formula & space group & system & theory & remark & result \\
\hline
CaMgSc2Zn4 & R-3m & (10-10) surface, 5.4 Å film & HSE06 & - & density of states within about 0.2 eV of the Fermi level 0.412 states/eV per atom \\
hexagonal ScAl2(11-20) & P6/mmm, no. 191 & film 6.7 angstroms in thickness & mBEEF & - & density of states within about 0.2 eV of the Fermi level 0.616 states/eV per atom \\
orthorhombic La5NiTe2(010) & Pbam, no. 55 & film 18.8 angstroms in thickness & r2SCAN & - & density of states within about 0.2 eV of the Fermi level 1.143 states/eV per atom \\
hexagonal V2ZnN(10-10) & P63/mmc, no. 194 & film 7.4 angstroms in thickness & AM05 & - & density of states within about 0.2 eV of the Fermi level 0.827 states/eV per atom \\
tetragonal La6ZnIn(100) & I4/mmm, no. 139 & film 13.2 angstroms in thickness & HSE06 & - & density of states within about 0.2 eV of the Fermi level 0.951 states/eV per atom \\
tetragonal Hf5Ru4Ni(110) & P4/mmm, no. 123 & film 6.8 angstroms in thickness & r2SCAN+rVV10 & doubtful & density of states within about 0.2 eV of the Fermi level 0.583 states/eV per atom \\
Zn2InAl2 & - & (100) thin film, slab thickness of about 10 Å, indexed in the ordered cell, In atoms nearest the surface replaced with Sn & HISS & doubtful & density of states within about 0.2 eV of the Fermi level 0.357 states/eV per atom \\
BaRuIrAs2 & I-4m2 & (100) surface, 4.1 Å film & HISS & - & density of states within about 0.2 eV of the Fermi level 0.330 states/eV per atom \\
cubic BaBi3(111) & Pm-3m, no. 221 & film 8.8 angstroms in thickness & HSE06 & doubtful & density of states within about 0.2 eV of the Fermi level 0.510 states/eV per atom \\
rhombohedral Mg4Cu2Zn(0001) & R-3m, no. 166 & film 21.1 angstroms in thickness & LDA & - & density of states within about 0.2 eV of the Fermi level 0.360 states/eV per atom \\
ZrW2MoN2 & P4mm & (110) surface, 6.4 Å film & HSE12+SOC & - & density of states within about 0.2 eV of the Fermi level 0.401 states/eV per atom \\
Fe8Al3 & R-3m & (10-11) surface, 6.9 Å film & r2SCAN & - & density of states within about 0.2 eV of the Fermi level 0.606 states/eV per atom; spin polarisation near the Fermi level -39.05 %; largest spin moment on one atom 2.869 μB \\
Zr8N2O & C2/m & (010) surface, 11.5 Å film & r2SCAN & - & density of states within about 0.2 eV of the Fermi level 0.713 states/eV per atom \\
orthorhombic Mo6Ag(010) & Fmmm, no. 69 & film 6.6 angstroms in thickness & r2SCAN & - & density of states within about 0.2 eV of the Fermi level 0.929 states/eV per atom \\
tetragonal CaLa2As2(100) & P4/mbm, no. 127 & film 8.0 angstroms in thickness & r2SCAN+D3(BJ) & - & density of states within about 0.2 eV of the Fermi level 0.737 states/eV per atom \\
tetragonal TaPd(110) & P4/nmm, no. 129 & film 11.6 angstroms in thickness & MGGAC & - & density of states within about 0.2 eV of the Fermi level 0.691 states/eV per atom \\